Computed values

Within RPBE, a Si dangling bond (backed by three Si) near the interface of HfO2 on Si(001) (0.7 Å into the Si from interface 2, the lower (001) face of Si against HfO2, total charge 0, reaction: Si-Cl + H2O → Si-OH + HCl) (remark: one path at one site in one model; an end point may not be fully relaxed; more than one step, with one saddle converged; the path dips below its end; not checked against measurements) is found to have a barrier height for the reverse reaction of 1.17 eV.

Within HSE, substitutional phosphorus on the silicon site in the vicinity of the polar-face 4H-SiC/SiO2 interface (3.2 Å deep in 4H-SiC, interface 1, Si-face (0001) 4H-SiC/SiO2) (remark: one site in one model; one charge is only metastable; this method missed its lab check) is found to have a (+1/0) charge transition level above the VBM of 4H-SiC of 3.40 eV and a (0/-1) charge transition level above the VBM of 4H-SiC of 3.44 eV.

Within r²SCAN on r²SCAN+rVV10 geometries, a Si atom (bonded to N and 3 C) of intact adsorbed SiMe3(NEt2) on bare (110)-oriented tungsten surface (surface coverage 0.88 nm⁻²) (remark: the hole is probably overscreened in this small cell) is found to have a Si Bader charge (core-hole state, incl. hole charge) of 2.01 e and an increase in the adsorbate's Bader electron population with the core hole (an overestimate of the charge transfer) of 0.43.

The reaction Cl* → Cl(g) (desorption of a radical) at a surface Al atom on otherwise bare AlSb(110) (with a bare neighbouring Sb atom, 1.61 nm² surface cell) was studied in rev-vdW-DF2//r²SCAN+rVV10 (remark: not checked against measurements), where its desorption energy (E_des) equals 3.34 eV.